According to DFT (PBE), Nb5Si3C Nowotny phase has a formation energy per atom of -0.68 eV per atom.
At the r2SCAN+U level, SmMnO3 (Pnma) shows a formation energy per atom of -3.01 eV per atom.
At the r2SCAN meta-GGA level, IrCdNa2O4 (P2/m) shows a formation energy per atom of -1.31 eV per atom.
According to r2SCAN+rVV10, Rb2SiF6 (rubidium hexafluorosilicate) (Fm-3m) has a formation energy per atom of -3.46 eV per atom. Experimentally, it has a formation enthalpy of -2838 kJ/mol (single crystal, 298 K).
According to r2SCAN+rVV10, ZnTl2Se2 (C2/m) (non-spin-polarized) has a formation energy per atom of -0.54 eV per atom.
At the r2SCAN+rVV10 level, MnCoSe2 (I-42d) shows a formation energy per atom of -0.58 eV per atom.
According to r2SCAN+rVV10, ReLi2O3 (R-3c) has a formation energy per atom of -1.88 eV per atom.
At the r2SCAN meta-GGA level, Cd(OH)2 (cadmium hydroxide) (P-3m1) shows a formation energy per atom of -1.16 eV per atom. As measured, it has a formation enthalpy of -135 kcal/mol (298 K).
According to DFT (PBE), rock-salt VN (Fm-3m) has a formation energy per atom of -0.96 eV per atom. Experimentally, VN (Fm-3m) has a formation enthalpy of -217.3 kJ/mol (B1).
According to r2SCAN meta-GGA, Sr3Ca2PtCd2 (Fmmm) has a formation energy per atom of -0.43 eV per atom.
At the r2SCAN meta-GGA level, CaNaSbO4 (P2/c) shows a formation energy per atom of -2.13 eV per atom.
According to r2SCAN meta-GGA, Zn3Lu (P6_3/mmc) has a formation energy per atom of -0.31 eV per atom.
At the r2SCAN meta-GGA level, Ca3MgSi2O8 (tricalcium magnesium disilicate) (C2/c) shows a formation energy per atom of -3.25 eV per atom. In experiments on Ca3MgSi2O8 (merwinite, P21/c), the formation enthalpy is -4536.2 kJ/mol (298.15 K).
According to DFT (PBE), TiGeSi (Cmcm) has a formation energy per atom of -0.49 eV per atom.
According to HSE06 hybrid DFT, MnSe (manganese selenide) (P4/nmm) has a formation energy per atom of -1.00 eV per atom. In the lab, MnSe (cubic, Fm-3m) shows a formation enthalpy of -149 kJ/mol (298 K).
At the r2SCAN meta-GGA level, PbScNa (Pnma) shows a formation energy per atom of -0.34 eV per atom.
At the r2SCAN+rVV10 level, Eu2SiO3S (C2/m) shows a formation energy per atom of -2.92 eV per atom.
According to r2SCAN meta-GGA, PaSiN3 (Pnma) has a formation energy per atom of -1.37 eV per atom.
At the r2SCAN meta-GGA level, ScTi3Fe8 (P3m1) shows a formation energy per atom of -0.20 eV per atom.
At the r2SCAN meta-GGA level, InCu4Ti (F-43m) shows a formation energy per atom of -0.09 eV per atom.
At the DFT (PBE) level, Y3MnTe6 (R3) shows a formation energy per atom of -1.01 eV per atom.
According to r2SCAN meta-GGA, FeCsF6 (R-3) has a formation energy per atom of -2.41 eV per atom.
At the DFT (PBE) level, Hf4Y2O11 (P-1) shows a formation energy per atom of -3.48 eV per atom.
According to r2SCAN meta-GGA, TlFe(CO3)2 (R-3) has a formation energy per atom of -1.43 eV per atom.
At the r2SCAN meta-GGA level, Co2Ba7O10 (I4/mmm) shows a formation energy per atom of -2.41 eV per atom.
According to r2SCAN meta-GGA, AlRuCoZr (I-4m2) has a formation energy per atom of -0.62 eV per atom.
According to r2SCAN meta-GGA, Be2TaC2 (I4/mmm) has a formation energy per atom of 0.06 eV per atom.
At the DFT (PBE) level, PtPd2Cs6 (P-62m) shows a formation energy per atom of 0.03 eV per atom.
At the DFT (PBE) level, half-Heusler SnAuMn shows a formation energy per atom of -0.03 eV per atom.
At the r2SCAN+U level, CoNa2F6 (P-31m) shows a formation energy per atom of -2.37 eV per atom.
According to r2SCAN meta-GGA, CuMn6AsTe5 (Amm2) has a formation energy per atom of -0.41 eV per atom.
At the vdW-DF-cx level, LaI2 (lanthanum diiodide) (P-3m1) shows a formation energy per atom of -1.40 eV per atom.